Crystal & Case & Theory & Remark & Formation energy at the electrode's Fermi level (against O2 molecules) [eV] \\
\hline
O interstitial in an electrode/dielectric/electrode stack of (010)-oriented monoclinic HfO2 between W(110) & depth in electrode 2.5 Å (from interface 1), sheet density 9.4×10¹³ cm⁻² & HSE & one site in one model; not checked against measurements & 0.66 \\